{"formula": "densified glassy SiO2", "case": "one Xe atom, at one supercell's bottleneck, ringed by 8 Si and 8 O atoms and centred 1.69 Å from the nearest atom of the empty host, with a closest Xe–O contact of 2.70 Å", "xc": "r2SCAN on r2SCAN+rVV10 geometries", "remark": "not checked against measurements; the glass is a bond-switching model", "barrier to permeation (highest point of the easiest path through the glass, relative to the free gas) [eV]": 4.53, "barrier to diffusion (highest point of the easiest path through the glass, relative to the lowest site) [eV]": 3.98}